Computed values

unsupported (001) nanosheet comprising 6 cationic layers of m-ZrO2 (P21/c), 2×1 cell, bare, doped with 1 Be for Zr and 1 O vacancy per 54 Å² cell, dopants in the outermost cation layer by LDA on r2SCAN+rVV10 geometries (remark: not checked against measurements) -> solution energy per Be, taking up wurtzite BeO and giving off monoclinic ZrO2 0.664 eV per Be, change in vacuum-level discontinuity on dopant incorporation (surface near the dopants minus remote surface) -0.27 eV
unsupported (-111) nanosheet comprising 6 cationic layers of m-Hf0.5Zr0.5O2 (P21/c), Hf and Zr in alternate planes, bare, doped with 1 Be for Hf and 1 O vacancy per 44 Å² cell, dopants in the outermost cation layer by r2SCAN+rVV10 (remark: not checked against measurements) -> solution energy per Be, taking up wurtzite BeO and giving off monoclinic HfO2 1.077 eV per Be, change in vacuum-level discontinuity on dopant incorporation (surface near the dopants minus remote surface) 0.27 eV